DFT results

SrSi6N8 in Imm2, #44 was studied in r2SCAN, where its powder d equals 1.75 pm/V, its largest d with pump and harmonic polarised alike equals 4.23 pm/V and its Miller ratio equals 0.049 pm/V. Within r2SCAN, niobium oxyphosphate in Pna21, #33 is found to have a powder d of 0.48 pm/V, a largest d with pump and harmonic polarised alike of 0.65 pm/V and a Miller ratio of 0.021 pm/V. Within r2SCAN, SnWO4 in P213 is found to have a powder d of 0.16 pm/V, a largest d with pump and harmonic polarised alike of 0.22 pm/V, a refractive index of 2.003 and a Miller ratio of 0.006 pm/V. Within r2SCAN, HgIn4P4S in R3m is found to have a powder d of 73.9 pm/V, a largest d with pump and harmonic polarised alike of 104 pm/V and a Miller ratio of 0.121 pm/V. Ba2ZnHfS5 in Cmc21, #36 was studied in r2SCAN, where its powder d equals 2.08 pm/V, its largest d with pump and harmonic polarised alike equals 3.19 pm/V and its Miller ratio equals 0.020 pm/V. Ca4Mg4Fe3H22 in P-43m, #215 was studied in r2SCAN, where its powder d equals 3.16 pm/V, its largest d with pump and harmonic polarised alike equals 4.32 pm/V, its refractive index equals 2.086 and its Miller ratio equals 0.084 pm/V. Within r2SCAN, ordered Mg0.5Cd0.5Se in I-42d, #122 is found to have a powder d of 10.7 pm/V, a largest d with pump and harmonic polarised alike of 14.7 pm/V and a Miller ratio of 0.151 pm/V. Within r2SCAN, MgZrWO6 in P42nm, #102 is found to have a powder d of 2.66 pm/V, a largest d with pump and harmonic polarised alike of 6.54 pm/V and a Miller ratio of 0.046 pm/V.